First-principles data

hexagonal Zr5AgIn3 [P6_3/mcm], r2SCAN lattice parameters and atomic positions
functional: GGA-PBEsol
average carrier speed at the Fermi level: 2.64 ×10⁵ m/s